Simulation summary

compound & symmetry & case & functional & remark & result \\
\hline
c-BN & - & Cᵢ, defect charge -1, spin moment 1 μ_B, 1×10²⁰ defects per cm³, phonon-electron scattering not included & r2SCAN + T-matrix and Boltzmann transport & this method missed its lab check on dopants that give free carriers; the defect's scattering is probably a little low; leaves out scattering by the defect's spin or reorientation & lattice thermal conductivity at 300 K (free paths limited by boundaries to 20 nm) 54.6 W/(m K); lattice thermal conductivity at 300 K (free paths limited by boundaries to 100 nm) 129 W/(m K); lattice thermal conductivity at 300 K (free paths limited by boundaries to 1000 nm) 230 W/(m K) \\
non-crystalline In–Ga–Zn oxide with [In]:[Ga]:[Zn] = 1:3:2 & - & Ga atom (bonded to 4 O; to 5 O without the defect; 2.38 Å from the defect) at an O vacancy (charge +2; the missing O was bonded to 1 In, 2 Ga and 1 Zn; nearest metals In at 2.1 Å, Zn at 2.3 Å, Ga at 2.4 Å, Ga at 2.4 Å and In at 2.8 Å) & HSE06 on r2SCAN geometries & such values missed their lab check; a learned potential made the glass & quadrupole coupling C_Q of ⁷¹Ga 18.4 MHz \\
clean (010) surface of β-Ga₂O₃ & - & F atom (bonded to Mo; F-Mo 1.86 Å) of intact adsorbed MoF6, 0.73 nm⁻² coverage & HSE06 ΔSCF on r2SCAN+rVV10 geometries & its lab check passed, but had no case like this; the surface is metastable, as it has a lower form; partly dissociated, with a bond stretched by over 18%; at best metastable, as a reacted form is lower; a bond of the surface opens; less sure, as electrons probably drifted into a level that the hole pulls down & core-level F 1s binding energy (from the vacuum level of the adsorbate-free surface, calibrated to one measured line) 689.94 eV \\
amorphous Ga-Zn oxide (Ga:Zn = 1:1) & - & Zn atom (bonded to 4 O; 3.24 Å from the defect) at interstitial H (charge -1; as a hydroxyl; nearest metals Zn at 2.2 Å, Zn at 2.5 Å, Ga at 2.7 Å, Ga at 2.8 Å and Ga at 3.0 Å) & DFT (r2SCAN) & such values missed their lab check; a learned potential made the glass; metals trap two of the electrons & quadrupole coupling C_Q of ⁶⁷Zn 21.8 MHz; field-gradient asymmetry η 0.75 \\
AlEt3 adsorbed on fluorinated rutile SnO2(110), with 4.7 terminal F and 4.7 bridging F per nm² & - & coverage 0.78 per nm², reacted: its Al on 2 F, rearranged, and in the adsorbate 1 Al-C bond opened and 1 C-C bond formed & r2SCAN+rVV10 & electrons probably enter the slab's conduction band, so it's sensitive to the cell and method & net Bader charge on the adsorbate's original atoms 1.84 e; vacuum level shift on adsorption -3.14 eV \\
reactant adduct in the vapor-phase ligand-exchange step SnH₂(CH₃)₂ + BH₃ → SnH₃(CH₃) + BH₂CH₃ & - & singlet state & ωB97X-D3(BJ) & - & entropy at 298 K and 1 bar relative to the separated reactants -123.8 J/(mol K); Sn-B distance (additional bond between the two reactants) 2.45 Å; Sn-B Mayer bond order (additional bond between the two reactants) 0.33; H-B distance (additional bond between the two reactants) 1.23 Å; H-B Mayer bond order (additional bond between the two reactants) 0.78; total Hirshfeld charge on the first reactant's atoms 0.27 e \\
O vacancy near the interface of Hf₀.₅Zr₀.₅O₂/SiO₂ on Si(001) & - & 2.7 Å into the amorphous Hf0.5Zr0.5O2 from interface 2, the first interface of SiO2 with Hf0.5Zr0.5O2, at a site bonded to 1 Hf + 2 Zr & DFT (r2SCAN) & one site in one model; a metastable level in HSE06; the same calculation in HSE06 missed its lab check & transition level above valence band of Si (+1/0) 0.60 eV \\
hydroxylated bixbyite In₂O₃(111) (3.4 bridging OH nm⁻²) & - & reaction O-InCl2* + H2O → O-InCl(OH)* + HCl (co-reactant's ligand exchange; following O-H* + InCl3 → O-InCl2* + HCl; the grafted In is bonded to one O and one OH of the surface), 1.78 nm² surface cell & HSE06-D3(BJ)//r2SCAN+rVV10 & r2SCAN+rVV10 missed its lab check on barriers; a higher saddle may lie on the way; the saddle may be that of another motion & activation barrier (from the adsorbed state) 1.68 eV; transition-state energy (relative to the separated reactants) 0.67 eV; reverse barrier (from an intermediate) 0.15 eV; overall barrier (largest rise from any state to a later one, desorption included) 1.99 eV \\
non-crystalline In–Ga–Zn oxide with [In]:[Ga]:[Zn] = 3:2:1 & - & In atom (bonded to 6 O; 3.75 Å from the defect) at interstitial H (charge +1; as a hydroxyl; nearest metals Ga at 2.5 Å, In at 2.6 Å, In at 2.8 Å, In at 3.1 Å and In at 3.3 Å) & HSE06 on r2SCAN geometries & such values missed their lab check, which had only other elements; a learned potential made the glass & quadrupole coupling C_Q of ¹¹⁵In -258 MHz \\
amorphous In-Ga oxide (In:Ga = 1:5) & - & O atom (bonded to 1 In and 3 Ga at 1.98 to 2.28 Å), defect-free, quenched sample 7 & r2SCAN with semicore states & such values missed their lab check; a learned potential made the glass & quadrupole coupling C_Q of ¹⁷O -2.39 MHz \\
the aqueous oxidation of the Si-Si bond of SiF3-SiH3 (a cluster model of silicon) by H2O2 with HCl & - & 3 further explicit waters, etchant at 1 mol/L, its parts already together, multistep oxidation & DLPNO-CCSD(T)/CBS//B3LYP-D4 plus ωB97M-V/SMD solvation & this method missed its lab check; in ωB97M-V/SMD it lies below a neighboring minimum, so is no barrier from that side & Gibbs energy of the first transition state relative to the separated reactants (Si-O forms and H transfer, 25 °C) 52.7 kJ/mol \\
the aqueous equilibrium [Au(C2H7NO)(H2O)]⁺ ⇌ [Au(C2H7NO)(OH)] + H⁺ & - & ligand, in any protonation state: ethanolamine & LC-ωPBE-D3(BJ)/SMD//B3LYP-D4 with no outer waters and a literature proton hydration energy & the same calculation in ωB97M-V/SMD missed its lab check; the method's mean absolute error on like measurements is 4.1 log units & pKa at 25 °C 6.1 \\
orthorhombic PdSi & No. 62 & MnP-type, b < a < c, uniaxial tension along [001], all other stress components relaxed & DFT (PBEsol) & not checked against measurements & engineering tensile strain at the peak stress 15 % \\
non-crystalline In–Ga–Zn oxide with [In]:[Ga]:[Zn] = 5:1:6 & - & O atom (bonded to 1 In, 1 Ga and 1 Zn; to 2 In, 1 Ga and 1 Zn without the defect; 3.43 Å from the defect) at two interstitial H from a split H2 (charge 0; as one H on metal and a hydroxyl; the metals nearest to either H are Zn at 1.7 Å, Zn at 1.8 Å, In at 2.7 Å, Zn at 2.7 Å and Zn at 2.7 Å) & DFT (r2SCAN) & such values missed their lab check; a learned potential made the glass & quadrupole coupling C_Q of ¹⁷O 3.78 MHz; field-gradient asymmetry η 0.55 \\
reaction Pt(Cp)* → Pt* + (Cp)* on Pt(111) & - & - & r2SCAN+rVV10//rev-vdW-DF2 & this method puts whole depositions too far uphill & reaction energy (each species adsorbed separately) -0.16 eV \\
CH₂CHCH₂* → CH₂CHCH* + H* on Rh(100) & - & - & harmonic transition-state theory on rev-vdW-DF2 & this method missed its lab check on barriers & log10 of the forward rate constant in s⁻¹ (200 °C) 10.2; log10 of the forward rate constant in s⁻¹ (300 °C) 10.6; log10 of the forward rate constant in s⁻¹ (400 °C) 10.9; log10 of the backward rate constant in s⁻¹ (300 °C, per site at unit coverages) 8.6 \\